[r²SCAN] manganese tin oxide (MnSn₂O₆) (Pbcn, No. 60), (2 1 0) surface: surface energy = 1.6 J/m²
[r²SCAN] (2 1 1)-oriented zinc polonide surface (F4̄3m, No. 216): surface energy = 0.4 J/m²
[r²SCAN] (0 1 0)-oriented cesium chromate surface (Pnma, No. 62), no spin: surface energy = 0.2 J/m²
[r²SCAN+rVV10] (3 3 1̄)-oriented AgIn₂AsTe₂ surface (Cc, No. 9): surface energy = 0.5 J/m²
[r²SCAN] scandium zirconium oxide (Sc₃ZrO) (P4/mmm, No. 123), (1 1 2) surface: surface energy = 1.3 J/m²
[r²SCAN+U] bismuth manganese aluminum oxide (BiMnAlO₅) (Pbam, No. 55), (1 1 0) surface: surface energy = 1.2 J/m²
[r²SCAN] hafnium zirconium zinc nitride (Hf₂ZrZnN) (Cmcm, No. 63), (0 0 1) surface: surface energy = 2.1 J/m²
[r²SCAN] MgGaF5 (C2/c), (001) surface (remark: may be polar): surface energy = 1.0 J/m²
[r²SCAN] sodium cadmium indium telluride (NaCd₂InTe₄) (I4̄2m, No. 121), (0 0 1) surface: surface energy = 0.3 J/m²
[r²SCAN] calcium platinum germanide (CaPtGe) (Pnma, No. 62), (2 1 0) surface: surface energy = 1.0 J/m²
[r²SCAN] (1 1 1)-oriented intermetallic BaAgGa₆ surface (P4/mmm, No. 123): surface energy = 0.8 J/m²
[GGA-PBEsol] (1 0 0)-oriented half-Heusler TiNiSb surface, no spin: surface energy = 1.5 J/m²